crystal  symmetry  method  result
V3Fe2  P4/mmm  PET-OMat-S (machine-learned potential)  shear modulus (Hill average) 63.86 GPa; Young's modulus (Hill average) 172.7 GPa; elastic constant C11 265.4 GPa; elastic constant C12 171.1 GPa; elastic constant C13 149.0 GPa; elastic constant C33 281.6 GPa
GaAl4As5  I-4m2  PET-OMAD-S (machine-learned potential)  shear modulus (Hill average) 36.65 GPa; Young's modulus (Hill average) 92.89 GPa; Poisson's ratio (Hill average) 0.267; Vickers hardness (empirical estimate) 5.534 GPa; longitudinal speed of sound in a polycrystal 5.364 km/s; transverse speed of sound in a polycrystal 3.023 km/s
In2GaPAs2  I-4m2  MACE-MPA-0 (machine-learned potential)  shear modulus (Hill average) 25.89 GPa; Young's modulus (Hill average) 67.91 GPa; elastic constant C11 101.0 GPa; elastic constant C12 27.89 GPa; elastic constant C13 50.86 GPa; elastic constant C33 78.62 GPa
Ni7AlGe2  I4/mmm  PET-OMat-S (machine-learned potential)  shear modulus (Hill average) 53.96 GPa; Young's modulus (Hill average) 145.6 GPa; elastic constant C11 204.9 GPa; elastic constant C12 129.8 GPa; elastic constant C13 146.9 GPa; elastic constant C33 193.4 GPa
MgHg3Te4  P-4m2  PET-OMat-S (machine-learned potential)  shear modulus (Hill average) 13.85 GPa; Young's modulus (Hill average) 36.43 GPa; elastic constant C11 56.47 GPa; elastic constant C12 15.47 GPa; elastic constant C13 27.12 GPa; elastic constant C33 42.84 GPa
TiPt7  Fm-3m  PET-OMat-S (machine-learned potential)  shear modulus (Hill average) 67.87 GPa; Young's modulus (Hill average) 185.5 GPa; elastic constant C11 292.7 GPa; elastic constant C12 202.1 GPa; elastic constant C44 89.01 GPa; Poisson's ratio (Hill average) 0.367
ZrAu5Ag2  I4/mmm  MACE-MPA-0 (machine-learned potential)  shear modulus (Hill average) 23.89 GPa; Young's modulus (Hill average) 66.76 GPa; elastic constant C11 129.6 GPa; elastic constant C12 84.60 GPa; elastic constant C13 106.6 GPa; elastic constant C33 134.5 GPa
CdIn4P4S  R3m  PET-OMat-S (machine-learned potential)  shear modulus (Hill average) 27.86 GPa; Young's modulus (Hill average) 71.88 GPa; elastic constant C11 100.3 GPa; elastic constant C12 38.44 GPa; elastic constant C13 31.91 GPa; elastic constant C33 108.5 GPa